r2SCAN predicts that Mg₀.₅Si₀.₅O₁.₂₄₅N₀.₁₇ glass (remark: a learned potential made the glass) has a calculated gap with tail states of 3.667 eV.
r2SCAN gives non-crystalline Fe₇₁Ta₈B₂₁ (at.%) (remark: a learned potential made the glass) a ρ of 8.53 g/cm^3.
r²SCAN with HSE06's shift gives (TiO₂)₀.₆₅₉(Al₂O₃)₀.₁₇₆(GeO₂)₀.₁₆₅ glass (remark: a learned potential made the glass) a calculated Tauc bandgap Eg of 4.155 eV and a n (λ = 633 nm) of 2.117.
r²SCAN+rVV10 gives Si₀.₅₆Ca₀.₄₄O₁.₁₇₄N₀.₂₅₈ glass (remark: a learned potential made the glass) a high-frequency dielectric constant of 2.92 and a total static dielectric constant of 9.45.
r2SCAN gives (Y₂O₃)₀.₅₁₄(Al₂O₃)₀.₃₅₅(HfO₂)₀.₁₃₁ glass (remark: a learned potential made the glass) a static relative permittivity εr of 15.001.
r²SCAN+rVV10 predicts that Si₁₆B₈C₄₆N₃₀ glass (at.%, 2.898 g/cc) (remark: a learned potential made the glass; the alloy has partly unmixed; this method failed its lab check; its conductivities tend to be low) has a κAF(300 K) of 1.57 W/m-K and a thermal diffusivity at 300 K of 0.746 mm²/s.
r2SCAN predicts that non-crystalline Co₇₂Fe₁₈B₁₀ (at.%) (remark: a learned potential made the glass) has a harmonic heat capacity at 500 K of 0.446 J/(g K) and a harmonic heat capacity at 600 K of 0.451 J/(g K).
r²SCAN with HSE06's shift gives (Al₂O₃)₀.₃₈₃(SiO₂)₀.₃₁₆(Li₂O)₀.₁₂(ZnO)₀.₁₈ glass (remark: a learned potential made the glass) a calculated Tauc bandgap Eg of 4.982 eV and a n (λ = 633 nm) of 1.628.
r²SCAN+rVV10 gives Ge₂₀Te₄₅S₃₅ glass (at.%) (remark: a learned potential made the glass; the alloy has partly unmixed) a ρ of 4.35 g/cm^3.
HSE06 predicts that As on Si's site in amorphous ZrSiO4 (mean over sites) (remark: this method failed its lab check; a learned potential made the glass) has a (0/+1) CTL above the VBM of 3.95 eV, a (0/+1) CTL below the CBM of 1.62 eV, a (−1/0) CTL above the VBM of 2.13 eV, a (−1/0) CTL below the CBM of 3.43 eV, a (−1/+1) CTL above the VBM of 3.04 eV and a (−1/+1) CTL below the CBM of 2.53 eV.
r²SCAN+rVV10 predicts that (Al₂O₃)₀.₅₀₅(Lu₂O₃)₀.₂₉₇(SiO₂)₀.₁₉₈ glass (remark: a learned potential made the glass) has an average Born effective charge of Al of 2.72 e, an average Born effective charge of Lu of 3.50 e, an average Born effective charge of O of -1.95 e and an average Born effective charge of Si of 3.21 e.
r²SCAN+rVV10 predicts that Hf₀.₅₁La₀.₄₉O₁.₄₈₁N₀.₁₈₃ glass (remark: a learned potential made the glass) has a ρ of 7.769 g/cm^3, a modulus of elasticity of 103.436 GPa, a mean number of nearest neighbours around a cation of 6.336, an average bond distance of 2.314 Å and a formation energy of -3.504 eV atom⁻¹.